First-principles data

quartz (silicon dioxide) (P3221), Ge replacing Si, charge -1, spin 1/2, about C1 symmetry, nucleus: O with 1 Si at 1.59 Å and 1 Ge at 1.80 Å, 1.8 Å from the atom with the most spin / PBEsol on HSE06 geometries (remark: a lower, rearranged state exists) / isotropic ¹⁷O hyperfine coupling a -47.8 MHz / axial ¹⁷O hyperfine coupling b (A∥ = a + 2b) -4.88 MHz / quadrupole coupling eQVzz/h of ¹⁷O -5.57 MHz / net spin on the atom (in its Voronoi cell) 0.034 electrons
baddeleyite-type hafnium dioxide, C replacing O next to N replacing O, charge +2, spin 1/2, on the O site with 3 Hf at a mean 2.08 Å and the O site with 3 Hf at a mean 2.08 Å, about C1 symmetry, nucleus: O with 4 Hf at 2.07 to 2.31 Å, 4.05 Å from the atom with the most spin / r2SCAN on HSE06 geometries (remark: in a test radical the isotropic part was over 25% off the all-electron value) / isotropic ¹⁷O hyperfine coupling a -8.18 MHz / axial ¹⁷O hyperfine coupling b (A∥ = a + 2b) -2.58 MHz